Computed values

Crystal, Symmetry, Case, Theory, Remark, Result
MgAg2SiS4, I-4, -, HISS, -, lowest optical phonon frequency at Γ (imaginary shown as negative) 41.04 1/cm
monoclinic MnBaSO, "P21/m, monoclinic", with the lattice vectors of BaCoSO, r2SCAN+rVV10, -, net magnetization 0.00 μB/atom
BaCa3Zn2, P4mm, -, HSE06 hybrid DFT, -, DOS within ~0.4 eV of EF 0.734 states/eV per atom
tetragonal PdTi3, "I4/mmm, tetragonal", -, rev-vdW-DF2, "doubtful: the average over energy may be far from the value at the Fermi level itself, and can even change the other way", DOS within ~0.2 eV of EF 1.573 states/eV per atom
monoclinic GaAlIn2N3As, "Pm, monoclinic", -, DFT (PBEsol), -, calculated band-gap energy 0.00 eV
cubic Co4TiSc, "F-43m, cubic", -, DFT (PBEsol), without LO-TO splitting, maximum zone-center phonon frequency (no LO-TO splitting) 362 1/cm
orthorhombic TiNa2K2Te4, "C222, orthorhombic", under biaxial strain of -2% in the (100) plane, HSE06 hybrid DFT, -, volume per atom 40.7 Å^3/atom
monoclinic Zn2YLaCa2, "Pm, monoclinic", -, DFT-LDA, -, DOS within ~0.4 eV of EF 1.034 states/eV per atom
Ge5Si3, Cm, -, GFN1-xTB (tight binding), -, volume per atom 23.4 Å^3/atom
orthorhombic AlVTa, "Imma, orthorhombic", -, MACE-MPA-0 (machine-learned potential), -, lowest optical phonon frequency at Γ (imaginary shown as negative) 81.47 1/cm
tetragonal V2S, "P4/nmm, tetragonal", -, rVV10, without LO-TO splitting, maximum zone-center phonon frequency (no LO-TO splitting) 369 1/cm
rhombohedral Ge2S3, "R-3, rhombohedral", uniaxial strain ε = -2% along [0001], rVV10, -, E_strain 0.693 meV atom⁻¹; uniaxial tensile stress (negative in compression) -0.524 GPa